Computed values

Cr₂O₆Ta (P-31m) | r2SCAN+U | reflectance (λ = 450 nm): 20 % | reflectance (λ = 550 nm): 19 % | reflectance (λ = 633 nm): 18 % | reflectance (λ = 650 nm): 18 %
PRuTi (P-62m) | DFT-r2SCAN | reflectance (λ = 450 nm): 52 % | reflectance (λ = 550 nm): 54 % | reflectance (λ = 633 nm): 54 % | reflectance (λ = 650 nm): 54 %
NbZn₅ (Cmmm) | DFT-r2SCAN | reflectance (λ = 450 nm): 46 % | reflectance (λ = 550 nm): 48 % | reflectance (λ = 633 nm): 50 % | reflectance (λ = 650 nm): 49 %
AlTc₄Ti (Cmmm) | DFT-r2SCAN | reflectance (λ = 450 nm): 64 % | reflectance (λ = 550 nm): 59 % | reflectance (λ = 633 nm): 59 % | reflectance (λ = 650 nm): 59 %
OPtTi₃ (I4/mcm) | DFT-r2SCAN | reflectance (λ = 450 nm): 48 % | reflectance (λ = 550 nm): 48 % | reflectance (λ = 633 nm): 54 % | reflectance (λ = 650 nm): 56 %
Co₂Mn (Cmcm) | DFT-r2SCAN | reflectance (λ = 450 nm): 51 % | reflectance (λ = 550 nm): 53 % | reflectance (λ = 633 nm): 54 % | reflectance (λ = 650 nm): 54 %
Zr6Co2Ru (Immm) | DFT-r2SCAN | reflectance (λ = 450 nm): 58 % | reflectance (λ = 550 nm): 59 % | reflectance (λ = 633 nm): 59 % | reflectance (λ = 650 nm): 59 %
Ba2AgO2F2 (I4/mmm) | DFT-r2SCAN | reflectance (λ = 450 nm): 5 % | reflectance (λ = 550 nm): 7 % | reflectance (λ = 633 nm): 20 % | reflectance (λ = 650 nm): 22 %
TaV4W3 (Pmmm) | DFT-r2SCAN | reflectance (λ = 450 nm): 54 % | reflectance (λ = 550 nm): 55 % | reflectance (λ = 633 nm): 54 % | reflectance (λ = 650 nm): 54 %
Ga₂In₇Sn₂ (C2/m) | DFT-r2SCAN | reflectance (λ = 450 nm): 88 % | reflectance (λ = 550 nm): 88 % | reflectance (λ = 633 nm): 88 % | reflectance (λ = 650 nm): 88 %
Hf6Ni7Ga16 (Fm-3m) | DFT-r2SCAN | reflectance (λ = 450 nm): 55 % | reflectance (λ = 550 nm): 55 % | reflectance (λ = 633 nm): 56 % | reflectance (λ = 650 nm): 56 %
In₂Pd₃Se₂ (R-3m) | DFT-r2SCAN | reflectance (λ = 450 nm): 38 % | reflectance (λ = 550 nm): 45 % | reflectance (λ = 633 nm): 45 % | reflectance (λ = 650 nm): 46 %
Ba₂S₃Sb (Immm) | r2SCAN+rVV10 | reflectance (λ = 450 nm): 18 % | reflectance (λ = 550 nm): 24 % | reflectance (λ = 633 nm): 28 % | reflectance (λ = 650 nm): 28 %
Al₂MgPd₈ (Immm) | DFT-r2SCAN | reflectance (λ = 450 nm): 58 % | reflectance (λ = 550 nm): 58 % | reflectance (λ = 633 nm): 59 % | reflectance (λ = 650 nm): 60 %
BeHf (Cmcm) | DFT-r2SCAN | reflectance (λ = 450 nm): 39 % | reflectance (λ = 550 nm): 50 % | reflectance (λ = 633 nm): 55 % | reflectance (λ = 650 nm): 55 %
GaSnZr (Cmcm) | DFT-r2SCAN | reflectance (λ = 450 nm): 53 % | reflectance (λ = 550 nm): 55 % | reflectance (λ = 633 nm): 55 % | reflectance (λ = 650 nm): 55 %
In₂LaNiRh (P4/nmm) | DFT-r2SCAN | reflectance (λ = 450 nm): 48 % | reflectance (λ = 550 nm): 57 % | reflectance (λ = 633 nm): 57 % | reflectance (λ = 650 nm): 57 %
Ag₆BaSe₄ (P-6m2) | DFT-r2SCAN | reflectance (λ = 450 nm): 33 % | reflectance (λ = 550 nm): 33 % | reflectance (λ = 633 nm): 30 % | reflectance (λ = 650 nm): 29 %
CuMg₂Ni₂ (P4/mbm) | DFT-r2SCAN | reflectance (λ = 450 nm): 55 % | reflectance (λ = 550 nm): 54 % | reflectance (λ = 633 nm): 56 % | reflectance (λ = 650 nm): 56 %
Au₂Mg₂Sn (P4/mbm) | DFT-r2SCAN | reflectance (λ = 450 nm): 77 % | reflectance (λ = 550 nm): 77 % | reflectance (λ = 633 nm): 75 % | reflectance (λ = 650 nm): 76 %
Li2PdAuCd4 (P4/mmm) | DFT-r2SCAN | reflectance (λ = 450 nm): 41 % | reflectance (λ = 550 nm): 75 % | reflectance (λ = 633 nm): 86 % | reflectance (λ = 650 nm): 87 %
MgSn₄ (I4/mmm) | DFT-r2SCAN | reflectance (λ = 450 nm): 57 % | reflectance (λ = 550 nm): 65 % | reflectance (λ = 633 nm): 60 % | reflectance (λ = 650 nm): 60 %
AuGaY₂ (Amm2) | DFT-r2SCAN | reflectance (λ = 450 nm): 42 % | reflectance (λ = 550 nm): 58 % | reflectance (λ = 633 nm): 53 % | reflectance (λ = 650 nm): 53 %
Al₆Au₁₂Sr (R-3m) | DFT-r2SCAN | reflectance (λ = 450 nm): 73 % | reflectance (λ = 550 nm): 79 % | reflectance (λ = 633 nm): 80 % | reflectance (λ = 650 nm): 80 %